Y4PdNi in C2/c / GGA-PBEsol (remark: without LO-TO splitting) / top zone-centre optical mode: 180 cm⁻¹
Mg3Rh3In in R-3m, rhombohedral, neutral In self-interstitial (In_i), periodic cell with 28 atoms / TPSS / D(E) averaged from about 0.4 eV below to about 0.4 eV above EF: 0.276 states/eV per atom